BaMn(PO<sub>4</sub>)<sub>2</sub> (space group P-3) by r²SCAN+U => minimum phosphorus–oxygen bond distance d<sub>min</sub> 1.52 Å, minimum manganese–oxygen bond distance d<sub>min</sub> 1.88 Å, minimum barium–oxygen bond distance d<sub>min</sub> 2.86 Å
potassium plutonium titanium sulfide K<sub>3</sub>Pu<sub>2</sub>TiS<sub>6</sub> (space group C2/m) by r²SCAN => minimum titanium–sulfur bond distance d<sub>min</sub> 2.58 Å, minimum plutonium–sulfur bond distance d<sub>min</sub> 2.79 Å, minimum potassium–sulfur bond distance d<sub>min</sub> 3.14 Å
La-Ni-Ga compound La<sub>3</sub>Ni<sub>6</sub>Ga<sub>2</sub> (space group Im-3m) by r²SCAN => minimum nickel–gallium bond distance d<sub>min</sub> 2.53 Å, minimum lanthanum–nickel bond distance d<sub>min</sub> 2.83 Å
Ca<sub>2</sub>Rh<sub>4</sub>SbAs<sub>3</sub> (space group P-4m2) by r²SCAN => minimum rhodium–arsenic bond distance d<sub>min</sub> 2.40 Å, minimum rhodium–antimony bond distance d<sub>min</sub> 2.57 Å, minimum calcium–arsenic bond distance d<sub>min</sub> 3.21 Å
HfZr2Sb2 (space group P4/mbm) by r²SCAN => minimum zirconium–antimony bond distance d<sub>min</sub> 2.89 Å, minimum hafnium–antimony bond distance d<sub>min</sub> 2.94 Å
potassium lutetium double phosphate (space group P2<sub>1</sub>/m) by r²SCAN => minimum phosphorus–oxygen bond distance d<sub>min</sub> 1.52 Å, minimum lutetium–oxygen bond distance d<sub>min</sub> 2.15 Å, minimum potassium–oxygen bond distance d<sub>min</sub> 2.62 Å
rubidium thallium iron chloride Rb<sub>2</sub>TlFeCl<sub>6</sub> (space group R-3m) by r²SCAN+U+rVV10 => minimum iron–chlorine bond distance d<sub>min</sub> 2.39 Å, minimum thallium–chlorine bond distance d<sub>min</sub> 3.00 Å, minimum rubidium–chlorine bond distance d<sub>min</sub> 3.42 Å
rubidium sodium thorium sulfide Rb<sub>2</sub>Na<sub>2</sub>ThS<sub>4</sub> (space group C2/m) by r²SCAN+rVV10 => minimum sodium–sulfur bond distance d<sub>min</sub> 2.65 Å, minimum thorium–sulfur bond distance d<sub>min</sub> 2.80 Å, minimum rubidium–sulfur bond distance d<sub>min</sub> 3.35 Å
LaBiCu<sub>2</sub>O<sub>2</sub>Se<sub>2</sub> (space group P4mm) by r²SCAN => minimum bismuth–oxygen bond distance d<sub>min</sub> 2.31 Å, minimum lanthanum–oxygen bond distance d<sub>min</sub> 2.40 Å, minimum copper–selenium bond distance d<sub>min</sub> 2.47 Å
magnesium indium gallium oxide Mg<sub>3</sub>InGaO<sub>6</sub> (space group R3m) by r²SCAN => minimum gallium–oxygen bond distance d<sub>min</sub> 1.92 Å, minimum magnesium–oxygen bond distance d<sub>min</sub> 1.95 Å, minimum indium–oxygen bond distance d<sub>min</sub> 2.19 Å
copper rhodium fluoride Cu<sub>6</sub>RhF<sub>12</sub> (space group R-3) by r²SCAN+U => minimum copper–fluorine bond distance d<sub>min</sub> 1.96 Å, minimum rhodium–fluorine bond distance d<sub>min</sub> 1.99 Å
LiPb2GaBr6 (space group R3) by r²SCAN+rVV10 => minimum lithium–bromine bond distance d<sub>min</sub> 2.71 Å, minimum gallium–bromine bond distance d<sub>min</sub> 2.95 Å, minimum lead–bromine bond distance d<sub>min</sub> 3.01 Å
EuSbBS<sub>4</sub> (space group Pnma) by r²SCAN => minimum boron–sulfur bond distance d<sub>min</sub> 1.79 Å, minimum antimony–sulfur bond distance d<sub>min</sub> 2.40 Å, minimum europium–sulfur bond distance d<sub>min</sub> 2.96 Å
gallium protactinium vanadium oxide GaPaV<sub>2</sub>O<sub>8</sub> (space group Cmmm) by r²SCAN => minimum vanadium–oxygen bond distance d<sub>min</sub> 1.85 Å, minimum gallium–oxygen bond distance d<sub>min</sub> 1.98 Å, minimum protactinium–oxygen bond distance d<sub>min</sub> 2.08 Å
VFe14Ir (space group Cmmm) by r²SCAN => nearest-neighbour Fe–Fe distance 2.44 Å, minimum iron–iridium bond distance d<sub>min</sub> 2.51 Å, minimum vanadium–iron bond distance d<sub>min</sub> 2.51 Å
calcium arsenide Ca<sub>4</sub>As<sub>3</sub> (space group Pbam) by r²SCAN+rVV10 => nearest-neighbour As–As distance 2.51 Å, minimum calcium–arsenic bond distance d<sub>min</sub> 2.83 Å